DFT results

| Formula | Space group | Case | Theory | Remark | Result |
|---|---|---|---|---|---|
| VTa2O6 | P4_2/mnm | - | OFR2 | not the ground state | maximum site-projected spin moment 2.402 μ_B |
| Ti3TaC2 | R-3m | Ge substituting for C (next to 6 Ti), 1 in 8 | r²SCAN+SOC | - | average DOS within approximately ±0.4 eV of the Fermi level 0.680 states/eV per atom |